Calculated properties

With r2SCAN, we obtain for Cs2TcOF5 (I4mm) a number of electrons in occupied 5p states per Cs atom of 6.0, a VBM-referenced center of mass of the occupied Cs 5p partial DOS of -7.58 eV, a number of electrons in occupied 4d states per Tc atom of 4.4, a VBM-referenced center of mass of the occupied Tc 4d partial DOS of -5.00 eV, a number of electrons in occupied 2p states per O atom of 4.7 and a VBM-referenced center of mass of the occupied O 2p partial DOS of -3.91 eV.
Calculations on C14H18Cl2N2S2 (P2_1/c) with r2SCAN+rVV10 yield a number of electrons in occupied 3p states per S atom of 4.0, a VBM-referenced center of mass of the occupied S 3p partial DOS of -2.11 eV, a number of electrons in occupied 3p states per Cl atom of 5.7 and a VBM-referenced center of mass of the occupied Cl 3p partial DOS of -0.88 eV.